a-InGaZnO4, O atom (bonded to 3 In and 1 Ga; 2.92 Å from the defect) at an O vacancy (charge +2; the missing O was bonded to 2 Ga and 1 Zn; nearest metals Ga at 2.3 Å, Zn at 2.6 Å, Ga at 3.0 Å, Ga at 3.4 Å and Zn at 3.4 Å)
functional: HSE06 on r2SCAN geometries
remark: such values missed their lab check; a learned potential made the glass
C_Q(¹⁷O): 3.61 MHz